Calculated properties

* La<sub>2</sub>YSb<sub>3</sub>O<sub>8</sub>I<sub>2</sub> (I4mm): PBEsol formation enthalpy -2.31 eV atom⁻¹
* MgLaPdAg (R3m): PBEsol formation enthalpy -0.49 eV atom⁻¹